First-principles data

| Compound | Space group | Case | Method | Remark | Result | experiment |
|---|---|---|---|---|---|---|
| Y2ScAlN4 | I-4 | Pb_Al, site fraction 1/4 | HSE06 | - | computed largest energy gap near the Fermi level 1.387 eV; computed energy gap between occupied and unoccupied states 0.000 eV | - |
| TlGeSbBr6 | P312 | H_i (q = 0), supercell of 27 atoms | HSE06 | - | computed largest energy gap near the Fermi level 2.521 eV; computed energy gap between occupied and unoccupied states 2.521 eV; net spin magnetization integrated over the cell 1 Bohr magnetons; maximum local spin moment 0.374 Bohr magnetons | - |
| RaSr2S3 | P-3m1 | - | r²SCAN | - | computed largest energy gap near the Fermi level 2.739 eV; computed energy gap between occupied and unoccupied states 2.739 eV | - |
| Ag2TeS3 | Cc | - | mTASK | - | computed largest energy gap near the Fermi level 2.339 eV; computed energy gap between occupied and unoccupied states 2.339 eV | - |
| In4Ga3P7 | R3m | - | HSE06 | - | computed largest energy gap near the Fermi level 1.466 eV; computed energy gap between occupied and unoccupied states 1.466 eV | - |
| TiGeO4 | Cmmm | neutral H interstitial, 24-atom cell | r²SCAN | doubtful | computed largest energy gap near the Fermi level 1.723 eV | - |
| akimotoite (magnesium metasilicate) | R-3 | - | HSE06+SOC | - | computed largest energy gap near the Fermi level 8.219 eV; computed energy gap between occupied and unoccupied states 8.219 eV | MgSiO3 (enstatite, Pbca): band gap = 8.8 eV (300 K, normal-incidence specular reflectance) |
| CsRb4I5 | Immm | Br_I (site 1 of 3), site fraction 1/15 | PBEsol | - | computed largest energy gap near the Fermi level 3.792 eV; computed energy gap between occupied and unoccupied states 3.792 eV | - |
| BeCu2SiTe4 | I-42m | Sb substituting for Te, 1 in 16 | HSE06 | - | computed largest energy gap near the Fermi level 0.368 eV; computed energy gap between occupied and unoccupied states 0.000 eV | - |
| Mg2AgInSe4 | I-42m | Ga substituting for In, 1 in 5 | PBEsol | - | computed largest energy gap near the Fermi level 1.148 eV; computed energy gap between occupied and unoccupied states 1.148 eV | - |
| B-niobium pentoxide | - | vanadium dopant on a Nb site, V doping level: 5% | DD-r²SCANH | - | computed largest energy gap near the Fermi level 4.198 eV; computed energy gap between occupied and unoccupied states 4.198 eV | undoped Nb2O5 (orthorhombic, Pbam): band gap = 3.5 eV |
| In2Ga3P5 | C2 | - | HSE12 | - | computed largest energy gap near the Fermi level 2.405 eV; computed energy gap between occupied and unoccupied states 2.405 eV | Ga0.6In0.4P (alloy, F-43m): optical gap = 1.85 eV (continuous film 3-3.5 nm thick on GaP(111), made by In ion implantation and annealing, optical absorption edge extrapolation) |
| beta-Al2TiO5 | Cmcm | Sn substituting for Al, 1 in 12 | LDA | - | computed largest energy gap near the Fermi level 3.191 eV; computed energy gap between occupied and unoccupied states 0.000 eV | - |
| gallium(III) selenide | I4_1md | Se_Ga (q = 0), supercell of 40 atoms | HSE06 | - | computed largest energy gap near the Fermi level 1.289 eV; computed energy gap between occupied and unoccupied states 1.289 eV; net spin magnetization integrated over the cell 1 Bohr magnetons; maximum local spin moment 0.364 Bohr magnetons | undoped Ga2Se3 (phase not stated): band gap = 2.0 eV |
| monoclinic strontium orthosilicate | - | Ag_Sr (8-fold site), site fraction 1/8 | revM06 | doubtful | computed largest energy gap near the Fermi level 3.764 eV | - |
| LiPb5Cd2Te8 | P1 | pair in the far arrangement | HSE06 | - | computed largest energy gap near the Fermi level 0.365 eV; computed energy gap between occupied and unoccupied states 0.000 eV | - |